DFT results

Calculations on [Sn(C2H7O7P2)(H2O)4]⁺(aq) (roughly square pyramidal, singlet, ligand bound by 1 phosphoryl O, protonated at alcohol O and phosphoryl O ×3; ligand, in any protonation state: 1-hydroxyethane-1,1-diphosphonate) with ωB97M-V/SMD//B3LYP-D4 with no outer waters yield a WBI(Sn–O), ligand phosphoryl group of 0.43, a WBI_min(Sn–OH2) of 0.11 and a highest WBI among the Sn–H2O bonds of 0.36.